a GaGe2Bi(110) slab (I-42d) (10.6 Å slab) was studied in r²SCAN, where its mean distance to the nearest neighbour equals 2.537 Å, its distance between the film's outermost nuclei equals 9.290 Å and its shortest distance between two atoms equals 2.436 Å.